(111) TiGa$_{3}$ surface [Pm-3m], 4.5 Å slab by PET-OMat-S (machine-learned potential) -> surface energy 0.85 J/m2
(010) TiVO$_{4}$ surface [Cmmm], 13.2 Å slab by DFT (PBE) -> surface energy 0.21 J/m2
(010) B$_{4}$N$_{3}$P surface [Cm], 5.5 Å slab by DFT (r2SCAN) (remark: doubtful: the cells may differ in a second way, such as a distortion that only some of them made, so their differences needn't come from the stated change) -> surface energy 0.07 J/m2
(010) CoNiGeSi surface [Pmc2$_{1}$], 17.5 Å slab by SevenNet-0 (machine-learned potential) -> surface energy 1.66 J/m2
MnFePtCo [P4mm], (110) surface, 8.2 Å film by MACE-MPA-0 (machine-learned potential) -> surface energy 1.96 J/m2
(100) CuBiOTe surface [P4/nmm], 4.0 Å slab by PBE+D3 -> surface energy 0.55 J/m2
BaCl$_{2}$ (barium chloride) [P-62m], (10-10) surface plane, 13.8 Å slab by DFT (r2SCAN) -> surface energy 0.31 J/m2
(11-20) VNbC$_{2}$ surface [P-6m2], 7.6 Å slab by PET-OMat-S (machine-learned potential) -> surface energy 2.76 J/m2